Computed values

## WGeSi (I4mm), (110) slab, 11.5 Å film
PBE results
remark: doubtful: it includes the strain energy of another functional's geometry
surface energy: 1.95 J/m²

## ordered Zr0.5Ti0.5O2 (C2/m), (110) slab, 3.7 Å film
LDA results
remark: doubtful: it includes the strain energy of another functional's geometry
surface energy: 0.89 J/m²

## fluorite-type PtAl2 (Fm-3m), (111) surface, 6.8 Å film
PBEsol+SOC results
remark: doubtful: it includes the strain energy of another functional's geometry
surface energy: 1.33 J/m²

## ZrNi4As2 (P42/mnm), (001) surface, 9.3 Å film
r²SCAN results
remark: doubtful: it includes the strain energy of another functional's geometry
surface energy: 1.76 J/m²

## Au, (110) slab, 17.2 Å film
LDA results
surface energy: 1.43 J/m²
experiment: Au (Fm-3m): mean surface energy 1.41 J/m² (at melting point, in vacuum, zero creep)

## alpha-quartz SiO2 (P3221), (0001) surface, 5.5 Å film
PBE+D4 results
remark: doubtful: it includes the strain energy of another functional's geometry
surface energy: 2.40 J/m²
experiment: SiO2 (quartz, P3121): mean surface energy 0.78 J/m² (powder)

## NbP (P-6m2), (11-20) surface, 6.7 Å film
PET-MAD-S 1.6 (machine-learned potential) results
surface energy: 2.47 J/m²

## RuCo3Ni2 intermetallic (Pmmm), (110) slab, 6.1 Å film
r²SCAN results
remark: doubtful: it includes the strain energy of another functional's geometry
surface energy: 2.17 J/m²

## Ta2C (R-3m), (11-20) surface, 7.7 Å film
PBE results
remark: doubtful: it includes the strain energy of another functional's geometry
surface energy: 3.51 J/m²

## RuNi intermetallic (R-3m), (10-10) slab, 6.0 Å film
SevenNet-0 (machine-learned potential) results
surface energy: 2.35 J/m²

## baddeleyite (ZrO2), (010) slab, 10.5 Å film
PBE results
surface energy: 2.18 J/m²
experiment: ZrO2 (monoclinic, P21/c): mean surface energy 2.9 J/m² (surface enthalpy, hydrated surface, averaged over facets, calorimetry on nanoparticles)

## CdP2 (Pna21), (010) surface, 11.0 Å film
r2SCAN+D4 results
remark: doubtful: it includes the strain energy of another functional's geometry
surface energy: 0.89 J/m²